DFT results

Q: What does r²SCAN give for an O atom (bonded to 2 In and 2 Ga at 1.89 to 2.29 Å) in amorphous In-Ga oxide (In:Ga = 1:5) (defect-free, quenched sample 6) (remark: such values missed their lab check; a learned potential made the glass)?
A: The quadrupole coupling C_Q of ¹⁷O is -2.07 MHz and the field-gradient asymmetry η is 0.82.

Q: What does r²SCAN give for an O atom (bonded to 1 In and 2 Ga; 3.90 Å from the defect) at interstitial H (charge +1; as a hydroxyl; nearest metals Ga at 2.2 Å, Ga at 2.4 Å, Ga at 2.7 Å, Ga at 2.7 Å and Ga at 2.8 Å) in non-crystalline In-Ga oxide of metal composition In:Ga = 1:2 (remark: such values missed their lab check; a learned potential made the glass; includes a lasting rearrangement of the glass)?
A: The quadrupole coupling C_Q of ¹⁷O is 5.58 MHz and the field-gradient asymmetry η is 0.49.

Q: What does LAK on r2SCAN geometries give for an O atom (bonded to 3 In; 3.21 Å from the defect) at interstitial H (charge +1; as a hydroxyl; nearest metals In at 2.5 Å, In at 2.6 Å, Ga at 2.6 Å, In at 3.0 Å and In at 3.3 Å) in non-crystalline In-Ga oxide of metal composition In:Ga = 2:1 (remark: such values missed their lab check; a learned potential made the glass)?
A: The quadrupole coupling C_Q of ¹⁷O is 4.85 MHz.